DFT results

Crystal; Space group; System; Theory; Remark; Result
Sn₂Zr₃Se₈(1 1 0) slab; C2/m; 6.7 Å thick film; PET-OMAD-S (machine-learned potential); -; surface energy 0.39 J/m²
InGa2Sn; P4/nmm; neutral Sn vacancy, 32-atom cell; HSE06; doubtful; density of states within about 0.4 eV of the Fermi level 0.459 states/eV per atom
TaSn2PtSe8; Pm; sheet, 1 layer; r2SCAN+D3(BJ); -; density of states within about 0.2 eV of the Fermi level 0.251 states/eV per atom
Rh₄GaAl₃; P4/mmm; -; r²SCAN; -; "lattice constant a 4.222 Å; lattice constant c 5.961 Å; density 8.788 g/cm³; mean distance to the nearest neighbour 2.583 Å; mean distance from Ga to its 8 nearest neighbours 2.587 Å"
wolframite-type ScNbO₄; -; Ce dopant on a Sc site, site fraction 1/4; GGA-PBEsol; -; substitution energy 1.00 eV
ZrV₂N₄; Cmcm; -; r²SCAN; -; "density 6.112 g/cm³; mean distance to the nearest neighbour 2.002 Å; lattice constant a 2.938 Å; lattice constant b 9.448 Å; lattice constant c 9.755 Å; mean distance from V to its 6 nearest neighbours 2.009 Å"
Ag₂SiTe₃; P2₁/c; neutral Si monovacancy, 24-atom cell, μ_i = μ_i(pure element); PBEsol+D3(BJ); doubtful: it includes the strain energy of another functional's geometry; defect formation energy 1.61 eV
Ti3IrO; Cmcm; Ru substituting for Ir, 1 in 6; r²SCAN; -; substitution energy 0.73 eV
CaGaAl2; Pnma; (001) surface, 16.9 Å film; r²SCAN; -; "mean distance to the nearest neighbour 2.681 Å; distance between the film's outermost nuclei 15.12 Å; shortest distance between two atoms 2.504 Å"
SrSc₂O₄; Fd3̄m; Hg dopant on a Sc site, site fraction 1/8; r2SCANh; -; "calculated widest gap near the Fermi level 2.239 eV; calculated gap between filled and empty levels 0.982 eV; net spin moment of the cell 1 μB; largest spin moment on one atom 0.218 μB"
Mg₅Zr₄; -; (101)-oriented film, approximately 8 Å in thickness, {103}-oriented with respect to the parent tetragonal axes; HSE06; -; calculated band gap 0.00 eV
V3CrMoAl; I4/mmm; -; SevenNet-l3i5 (machine-learned potential); -; "transverse speed of sound in a polycrystal 2.853 km/s; elastic Debye temperature 399.0 K"